r2SCAN gives Zr2CuBi3 [P-4m2] an average volume per atom of 23.9 A^3/atom. r2SCAN+rVV10 predicts that RbPd2Cl8 [C2/m] has an average volume per atom of 23.8 A^3/atom. r2SCAN predicts that Sr2Co3RuGe4 [P-4m2] has an average volume per atom of 18.2 A^3/atom. r2SCAN predicts that Mg6Rh2Pt [P42/mnm] has an average volume per atom of 16.9 A^3/atom. r2SCAN predicts that Pd8ZnAs2 [Cm] has an average volume per atom of 15.3 A^3/atom. r2SCAN gives Nb8Mo [I4/mmm] an average volume per atom of 17.7 A^3/atom. r2SCAN predicts that Ca2Pt5Au5 [Pmmm] has an average volume per atom of 19.3 A^3/atom. r2SCAN+rVV10 predicts that K3PaPu2S6 [C2/m] has an average volume per atom of 26.8 A^3/atom. r2SCAN gives HfTiC [P3m1] an average volume per atom of 14.9 A^3/atom. r2SCAN predicts that CeFe2SiC [Cmcm] has an average volume per atom of 14.2 A^3/atom. r2SCAN+U+rVV10 gives Rb3AgMn2Br8 [P-3m1] an average volume per atom of 34.4 A^3/atom. r2SCAN+rVV10 predicts that BaCuPuSe3 [Cmcm] has an average volume per atom of 26.3 A^3/atom. r2SCAN+rVV10 predicts that RaH2Br4 [Fdd2] has an average volume per atom of 27.4 A^3/atom. r2SCAN gives CePuPS [R3m] an average volume per atom of 23.9 A^3/atom. r2SCAN+rVV10 predicts that Bi5Sb3 [Cm] has an average volume per atom of 33.9 A^3/atom. r2SCAN+U predicts that Sr2NdCu2NbO8 [I4/mcm] has an average volume per atom of 12.7 A^3/atom.